Calculations on grain-boundary In in bcc Mo, S3 (111)[11̄0] symmetric tilt boundary (1 solute atom per 0.69 nm²) with RPBE (remark: the same calculation in r2SCAN missed its lab check) yield a segregation energy at the most stable site, relative to a substitutional site in bulk Mo (negative = favorable segregation) of -1.08 eV.